Q: What does PBEsol give for a (100)-oriented film of WO2 (thickness ~10 Å, S replacing the outermost O atoms)?
A: The N(E) within ~0.2 eV of E_F is 0.339 states/eV per atom.

Task: estimate the HSE06 result for the (100) face of orthorhombic Ga2BAs3 (Imm2) (7.6-Å-thick slab).
Answer: conduction band minimum below the vacuum level 4.08 eV

Q: What does PBEsol give for InSb-I (remark: doubtful: the k-mesh, or the interpolation on it, may be too coarse)?
A: The longitudinal wave velocity of the polycrystalline aggregate is 3.257 km/s, the transverse acoustic velocity v_T in polycrystalline form is 1.521 km/s and the elastic Debye temperature θ_D is 156.3 K.
In experiments on InSb (F-43m), the longitudinal speed of sound is 3.59 km/s (293 K), the transverse speed of sound is 1.91 km/s (293 K) and the Debye temperature is 206 K (calorimetric, limit T to 0 K).

Q: What does PBEsol give for orthorhombic AlBN2 (Pmn21)?
A: The lattice parameter a is 2.821 Å, the b is 5.044 Å, the cell length c is 4.498 Å, the ρ is 3.415 g/cm^3, the mean distance to the closest neighbouring atom is 1.636 Å and the mean bond length at the Al site for 4-fold coordination is 1.852 Å.

Task: estimate the r²SCAN+rVV10 result for the (100) face of orthorhombic ordered Zr0.5Ti0.5O2 (Pmma) (5.8-Å-thick slab).
Answer: conduction band minimum below the vacuum level 4.06 eV

Task: estimate the PBEsol result for the (11-20) face of rhombohedral ordered Ga0.5Al0.5P0.5Sb0.5 (R3m) (4.1-Å-thick slab).
Answer: mean distance to the closest neighbouring atom 2.382 Å, geometric slab thickness excluding atomic radii 3.001 Å and smallest interatomic separation 2.290 Å

Task: estimate the LDA result for the (010) face of orthorhombic Sn8CdAu (C222) (5.9-Å-thick slab) (remark: doubtful).
Answer: N(E) within ~0.2 eV of E_F 0.674 states/eV per atom

Q: What does PBE give for the point defect C_{As} (site 4 of 6) in triclinic Al3Ga2InAs6 (P1) (substituted fraction x = 1/12)?
A: The theoretical largest gap near E_F is 0.464 eV and the theoretical occupied-unoccupied gap is 0.000 eV.

Q: What does WC give for the (010) face of orthorhombic ordered Sn0.5Si0.5O2 (Cmmm) (12.9-Å-thick slab)?
A: The conduction band minimum below the vacuum level is 5.80 eV.

Task: estimate the r2SCAN result for the neutral point defect V_{P} (site 6 of 6) in monoclinic ordered Ta0.5Nb0.5P (Cm) (36-site supercell).
Answer: N(E) within ~0.4 eV of E_F 0.284 states/eV per atom

Q: What does revPBE+D3 give for the point defect Sn_{Ga} in trigonal ordered In0.5Ga0.25Al0.25O (P-3m1) (substituted fraction x = 1/4)?
A: The theoretical largest gap near E_F is 0.461 eV and the theoretical occupied-unoccupied gap is 0.000 eV.

Task: estimate the MACE-MPA-0 (machine-learned potential) result for the (110) face of tetragonal Ta2N (I41/amd) (7.7-Å-thick slab).
Answer: specific surface energy 2.27 J m-2